First-principles data

BaSr2Al3Sn3H3 (space group R3, rhombohedral) was studied in MS0, where its hole eff. mass (directional harmonic avg.) equals 0.216 mₑ.

HfSiC2 (space group Pmc21, orthorhombic) (-2.4% (001) biaxial strain) was studied in AM05, where its average volume per atom equals 12.4 Å3/atom.

Within WC, Cu3Au-type Pt3Cd (-0.8% (001) biaxial strain) is found to have a theoretical E_gap of 0.00 eV.

CaRuSn (space group P4/nmm, tetragonal) was studied in PBEsol+DMFT, where its max. long-lived d moment (PM state) equals 0.042 μB, its maximum equal-time d-shell moment equals 1.412 μB and its quasiparticle mass renormalization equals 1.117.

Within HSE06, TaMoVCrC2 (space group P4mm) (+2% uniaxial strain along [110], other dimensions held) (remark: without LO-TO splitting) is found to have a top zone-centre optical mode of 726 1/cm.

Within r2SCAN, CaCuNiP2 (space group I-4m2, tetragonal) is found to have an electronic density of states near the Fermi level (within about 0.2 eV) of 0.254 states/eV per atom, an intraband plasma frequency ωp (isotropic average) of 4.323 eV, an in-plane Drude plasma frequency of 4.284 eV, an unscreened plasma frequency along c of 4.400 eV, a directionally averaged resistivity–mean free path product of 17.15 10⁻¹⁶ Ω m² and an ab-plane ρ × λ of 17.89 10⁻¹⁶ Ω m².

Within TASK, Na3TaSe4 (space group I-42m, tetragonal) is found to have a theoretical smallest valence-to-conduction band gap at the same k-point of 3.549 eV.

Sr2SbAsH2 (space group Pm) was studied in PBEsol, where its average volume per atom equals 23.2 Å3/atom.

Within PBEsol, Cd5SSe4 (space group R3m, rhombohedral) (remark: without LO-TO splitting) is found to have a top zone-centre optical mode of 273 1/cm.

Ta2VN3 (space group P-62c, hexagonal) was studied in r2SCAN, where its theoretical E_gap equals 0.00 eV.

BeCuGe2As4 (space group I-42m, tetragonal) was studied in PET-OMat-S (machine-learned potential), where its average volume per atom equals 21.1 Å3/atom.

Within MACE-MPA-0+D3(BJ) (machine-learned potential), Zn5OSe4 (space group I-4m2) is found to have an average volume per atom of 20.1 Å3/atom.